When FeNi$_2$ (Cmcm, orthorhombic) is calculated with DFT (PBE), the density of states within about 0.4 eV of the Fermi energy is 0.898 states/eV per atom, the spin polarisation near the Fermi level is -60.54 %, the largest atomic spin magnetic moment is 2.794 Bohr magnetons and the configurational energy (I4/mmm ordering taken as zero) is -16.12 meV atom⁻¹.
When CSi$_3$ (P2$_1$/m, monoclinic) is calculated with optB88-vdW, the density of states within about 0.4 eV of the Fermi energy is 0.165 states/eV per atom.
We ran DFT (PBE) on ordered VS$_{1.75}$Se$_{0.25}$ (R3m, rhombohedral) and found that its density of states within about 0.4 eV of the Fermi energy is 0.636 states/eV per atom and its largest atomic spin magnetic moment is 0.837 Bohr magnetons.
We ran DFT (PBE) on ordered Hf$_{0.5}$Ti$_{0.5}$TaSi$_4$ (Pm, monoclinic) ((001) plane strained biaxially by -3.6%) and found that its density of states within about 0.4 eV of the Fermi energy is 0.399 states/eV per atom, its energy relative to the unstrained structure is 41.28 meV atom⁻¹ and its mean in-plane stress (negative in compression) is -12.56 GPa.
When Fe$_7$Pt$_8$Ni (Cmmm, orthorhombic) is calculated with DFT (PBEsol), the density of states within about 0.4 eV of the Fermi energy is 0.876 states/eV per atom, the spin polarisation near the Fermi level is -32.96 % and the largest atomic spin magnetic moment is 2.901 Bohr magnetons.
When CuMn$_4$O$_8$ (R$\bar{3}$m, rhombohedral) is calculated with DFT (PBEsol) (remark: doubtful), the density of states within about 0.4 eV of the Fermi energy is 0.395 states/eV per atom and the spin polarisation near the Fermi level is -72.71 %.
We ran DFT (PBE) on Ga$_6$PAs$_2$Sb$_3$ (Pm, monoclinic) (in the unit cell of In$_6$PAs$_2$Sb$_3$) and found that its density of states within about 0.4 eV of the Fermi energy is 0.097 states/eV per atom.
When WPt$_6$Al$_6$ (Cm, monoclinic) ((001) plane strained biaxially by -3%) is calculated with DFT (PBE), the density of states within about 0.4 eV of the Fermi energy is 0.436 states/eV per atom.
We ran PW91 on ordered Fe$_2$Sb$_{0.5}$P$_{0.5}$ (P4mm, tetragonal) (in the unit cell of Fe$_4$AsP) and found that its density of states within about 0.4 eV of the Fermi energy is 0.962 states/eV per atom and its largest atomic spin magnetic moment is 2.061 Bohr magnetons.
We ran revTPSS on TiSiGe (C2/m, monoclinic) ((001) plane strained biaxially by +1.2%) and found that its density of states within about 0.4 eV of the Fermi energy is 0.325 states/eV per atom.
We ran DFT (PBE) on Ru$_2$PS$_2$Br (P2$_1$, monoclinic) ((001) plane strained biaxially by +0.75%) (remark: doubtful: the average over energy may be far from the value at the Fermi level itself, and can even change the other way) and found that its density of states within about 0.4 eV of the Fermi energy is 0.213 states/eV per atom.
We ran r2SCAN meta-GGA on RuCoNi$_2$Si$_8$ (Cmmm, orthorhombic) ((001) plane strained biaxially by +1.5%) and found that its density of states within about 0.4 eV of the Fermi energy is 0.243 states/eV per atom, its energy relative to the unstrained structure is 5.394 meV atom⁻¹ and its mean in-plane stress (negative in compression) is 4.303 GPa.
We ran DFT (PBEsol) on Mn2CuAuIn8 (P422) and found that its density of states within about 0.4 eV of the Fermi energy is 0.541 states/eV per atom, its spin polarisation near the Fermi level is 1.71 % and its largest atomic spin magnetic moment is 3.238 Bohr magnetons.
When In$_5$Bi$_3$ (I4/mcm, tetragonal) (-3% strain along [110], no Poisson relaxation) is calculated with DFT-LDA, the density of states within about 0.4 eV of the Fermi energy is 0.468 states/eV per atom and the uniaxial stress σ (positive in tension) is -2.664 GPa.
When InGaSe2Te (P3m1) is calculated with DFT-LDA, the density of states within about 0.4 eV of the Fermi energy is 0.341 states/eV per atom.
We ran r2SCAN meta-GGA on manganese(III) phosphate (Cmcm, orthorhombic) and found that its density of states within about 0.4 eV of the Fermi energy is 0.075 states/eV per atom, its spin polarisation near the Fermi level is 100 % and its largest atomic spin magnetic moment is 3.754 Bohr magnetons.
When NbW$_2$C$_3$ (P3m1, trigonal) (P3m1 configuration, 17% heteroatomic pairs) is calculated with DFT (PBEsol), the density of states within about 0.4 eV of the Fermi energy is 0.495 states/eV per atom.
We ran DFT (PBE) on CuCo$_6$ (Cmcm, orthorhombic) and found that its density of states within about 0.4 eV of the Fermi energy is 1.031 states/eV per atom, its spin polarisation near the Fermi level is -68.17 % and its largest atomic spin magnetic moment is 1.740 Bohr magnetons.
We ran DFT (PBEsol) on Ta3MoO8 (Immm) (at 20 GPa) and found that its density of states within about 0.4 eV of the Fermi energy is 0.375 states/eV per atom and its spin polarisation near the Fermi level is -4.55 %.
When tungsten triselenide (P6/mmm, hexagonal) is calculated with DFT (PBE), the density of states within about 0.4 eV of the Fermi energy is 0.745 states/eV per atom, the G$_H$ is 30.09 GPa, the Young's modulus (Voigt–Reuss–Hill average) is 76.80 GPa, the elastic stiffness coefficient c$_{11}$ is 118.2 GPa, the elastic stiffness coefficient c$_{12}$ is 29.99 GPa and the elastic stiffness coefficient c$_{13}$ is 17.10 GPa.
We ran DFT (PBEsol) on PtPdSi$_2$ (Pm, monoclinic) and found that its density of states within about 0.4 eV of the Fermi energy is 0.260 states/eV per atom.
We ran DFT (PBEsol) on MgAg$_6$P$_4$ (P$\bar{6}$m2, hexagonal) and found that its density of states within about 0.4 eV of the Fermi energy is 0.334 states/eV per atom.
We ran r2SCAN meta-GGA on CoNi3Si4 (Pmc21) (+1.6% biaxial strain in the (001) plane) and found that its density of states within about 0.4 eV of the Fermi energy is 0.287 states/eV per atom.
When LaIr3 (R-3m) (at 12 GPa) is calculated with DFT-LDA, the density of states within about 0.4 eV of the Fermi energy is 0.863 states/eV per atom.
When Li2NbBiO6 (R3) (R3 order with 40% unlike pairs) is calculated with DFT (PBE) (remark: doubtful), the density of states within about 0.4 eV of the Fermi energy is 0.280 states/eV per atom.
We ran vdW-DF-cx on TiSn3S8 (Pm) (+1.6% biaxial strain in the (001) plane) and found that its density of states within about 0.4 eV of the Fermi energy is 0.143 states/eV per atom.
We ran DFT (PBE) on NbPBr (P$\bar{6}$m2, hexagonal) and found that its density of states within about 0.4 eV of the Fermi energy is 0.680 states/eV per atom.
We ran WC on La-123 (Pmmm, orthorhombic) (+2% biaxial strain parallel to (001), zero out-of-plane strain) and found that its density of states within about 0.4 eV of the Fermi energy is 0.548 states/eV per atom.
When ScHfCo2 (Pm-3m) is calculated with DFT (PBEsol), the density of states within about 0.4 eV of the Fermi energy is 0.679 states/eV per atom, the spin polarisation near the Fermi level is 8.29 % and the largest atomic spin magnetic moment is 0.538 Bohr magnetons.
We ran DFT (PBEsol) on Ti$_2$Nb$_3$VN$_6$ (P3m1, trigonal) (+3% biaxial strain parallel to (0001), zero out-of-plane strain) and found that its density of states within about 0.4 eV of the Fermi energy is 0.567 states/eV per atom, its energy relative to the unstrained structure is 35.63 meV atom⁻¹ and its mean in-plane stress (negative in compression) is 18.46 GPa.
We ran DFT (PBEsol) on WSeO$_6$ (P6/mmm, hexagonal) and found that its density of states within about 0.4 eV of the Fermi energy is 0.317 states/eV per atom.
When Pt3CoSi4 (P21/m) (+3% biaxial strain in the (010) plane) is calculated with DFT (PBEsol), the density of states within about 0.4 eV of the Fermi energy is 0.279 states/eV per atom, the energy relative to the unstrained structure is 18.98 meV atom⁻¹ and the mean in-plane stress (negative in compression) is 6.696 GPa.